{"compound": "Ru4Si3", "space_group": "Pnma", "method": "DFT-r2SCAN", "mean Bader atomic volume of ruthenium [Å^3]": 15.1, "mean Bader atomic volume of silicon [Å^3]": 9.5}